First-principles data

At the harmonic transition-state theory on rev-vdW-DF2 level, (CH3)2NNH2* → CH3N(CH2)NH2* + H* on acac-precovered Ir(111) (3.1 acac/nm²) (1.61 nm² cell, acac: acetylacetonate) (remark: this method missed its lab check on clean surfaces' barriers; the layer has a lower arrangement that the search missed; the layer rearranges into a higher form than its reference, and a lower one may exist; the search may have missed a lower arrangement of the layer; may be too fast, as any rise to the separated fragments isn't counted) shows a log₁₀ of the forward rate constant k$_{f}$ (s⁻¹) at 200 °C of 0.5, a log₁₀ of the forward rate constant k$_{f}$ (s⁻¹) at 300 °C of 2.2, a log₁₀ of the forward rate constant k$_{f}$ (s⁻¹) at 400 °C of 3.4 and a common logarithm of the reaction probability per surface collision from the gas phase at 300 °C, layer blocking not included of -10.6.

At the GGA-PBEsol level, the band of the antisymmetric O-C stretch of CH bonded to two O (one mode per cell) at the reacting site after the step O-HfCl3* + HCOOH → O-HfCl2(O2CH)* + HCl (earlier: HfCl4 binds at O-H and loses Cl as HCl) on α-cristobalite SiO$_{2}$(101) surface with 4.9 single silanol groups per nm² (1.6 nm² cell) (remark: another conformer than in r2SCAN+rVV10; the product may have lower forms) shows a mean length of the bonds involved in the stretch of 1.260 angstrom.

According to r²SCAN, an O atom (bonded to 1 Ga and 3 Zn; 3.53 Å from the defect) at an O vacancy (charge +2; the missing O was bonded to 1 Ga and 2 Zn; nearest metals Ga at 2.4 Å, Zn at 2.7 Å, Zn at 2.7 Å, Zn at 2.7 Å and Zn at 2.8 Å) in amorphous Ga-Zn oxide (Ga:Zn = 1:5) (remark: not checked against measurements; a learned potential made the glass; without the cell's charged background, about 0.2 eV higher per unit of positive charge; with the core hole its sign may differ) has an initial-state chemical shift of the O 1s binding energy from its mean in the defect-free film of 0.45 eV and an O 1s binding energy shift in the initial-state approximation, relative to the same atom without the defect of -0.12 eV.

According to optB86b-vdW, 4L GaSe (AbbA/BaaB/AccA/CaaC) (sites lettered from the bottom, anions in capitals) (remark: not checked against measurements) has a lattice constant set equal to that of the freestanding monolayer of 3.773 angstrom, a potential step (top vacuum minus bottom vacuum) of -23.6 mV and a 2D polarization P$_{z}$ (+z upward, normal to the layers) of -0.209 pC/m.

At the DD-RSH-CAM level, manganese substituting for magnesium in rutile magnesium difluoride (P4$_{2}$/mnm, tetragonal) (remark: the carriers may be the host's own; a charge may not be stable; this method missed its lab check) shows a highest thermodynamically stable charge state of 3 e.

At the r²SCAN level, amorphous indium gallium zinc oxide (In:Ga:Zn = 1:3:2 in atomic ratio) with interstitial fluorine (at a site where it rests at charge -1 as a fluoride ion, with F bonded to Zn at 1.95 Å, Ga at 1.98 Å, Fermi level at the conduction band minimum, against ½F2) (remark: a learned potential made the glass; not checked against measurements; one site in one model) shows a ΔE$_{f}$ (charge -1) of -3.44 eV.

At the r²SCAN level, a Zn atom (bonded to 4 O; 3.70 Å from the defect) at interstitial H (charge -1; as H on metal; nearest metals Zn at 1.6 Å, Zn at 1.7 Å, Zn at 2.8 Å, Zn at 2.8 Å and Ga at 2.9 Å) in a-InGaZnO (In:Ga:Zn = 1:3:6) (remark: not checked against measurements; a learned potential made the glass; usually not the lowest form at this charge; includes a lasting rearrangement of the glass; without the cell's charged background, about 0.2 eV higher per unit of positive charge; with the core hole its sign may differ) shows an initial-state chemical shift of the Zn 1s binding energy from its mean in the defect-free film of -0.02 eV and a Zn 1s binding energy shift in the initial-state approximation, relative to the same atom without the defect of -0.10 eV.

According to DD-PBE0 on HSE06 geometries, La on Zr's site next to a vacancy of O in monoclinic ZrO2 (P21/c) (charge +2, spin 1/2, on the O site with 3 Zr at a mean 2.09 Å, about C1 symmetry, nucleus: O with 3 Zr at 2.04 to 2.16 Å, 2.77 Å from the atom with the most spin) has an isotropic ¹⁷O hyperfine constant A$_{iso}$ of -6.34 MHz, an anisotropic ¹⁷O hyperfine coupling constant b (A∥ = a + 2b) of -7.20 MHz, a ¹⁷O quadrupole coupling constant of -0.92 MHz and a Voronoi atomic spin population ρ of 0.041 electrons.

According to r²SCAN, N bound to the Si vacancy in tungsten silicide (WSi$_{2}$) (I4/mmm, tetragonal) (N next to 1 Si and 4 W) has a net Bader charge of nitrogen of -1.78 e and a Bader atomic volume of nitrogen of 11.2 Å³.

At the rev-vdW-DF2 level, the reaction SiH4* → SiH3* + H* on Si-terminated C54-TiSi2(111) precovered with 15.4 F per nm² (1.36 nm² cell) (remark: this method missed its lab check on clean surfaces' barriers; the layer has a lower arrangement that the search missed; the surface itself rearranges; counts from the reactant's rearranged layer; may include a further rebuilding of the surface; the barrier may be too low, as DFT didn't follow the whole path) shows a TS energy vs. gas-phase reactant of 1.09 eV.

According to HSE06 on r2SCAN geometries, an O atom (bonded to 2 In and 2 Zn; to 3 In and 1 Zn without the defect; 2.26 Å from the defect) at an O vacancy with one H 4.6 Å away (charge +1; as H on metal; the missing O was bonded to 1 In and 3 Zn; the metals nearest to the vacant site are Zn at 1.9 Å, Zn at 2.3 Å, In at 2.6 Å, Zn at 2.9 Å and Ga at 3.2 Å) in amorphous InGaZnO$_{4}$ cooled from the melt at 270 K/ps (remark: such values missed their lab check; a learned potential made the glass; includes a lasting rearrangement of the glass) has a ¹⁷O quadrupole coupling C_Q (eQV_zz/h) of 2.77 MHz.

According to PBEsol ΔSCF on r2SCAN+rVV10 geometries, a C atom (bonded to 3 H and C; one of 2 alike) of intact adsorbed acetone on uncovered (0001) face of cobalt (coverage 1.19 per nm²) has a C 1s binding energy (referenced to the Fermi level, calibrated to one measured line) of 284.45 eV.